DFT results

Compound, Space group, Functional, Nearest-neighbour La–Sb distance [Å], Nearest-neighbour La–Sn distance [Å], Nearest-neighbour La–Te distance [Å]
tetragonal La4SnSb2Te, I-4m2, r2SCAN+rVV10, 3.22, 3.26, 3.26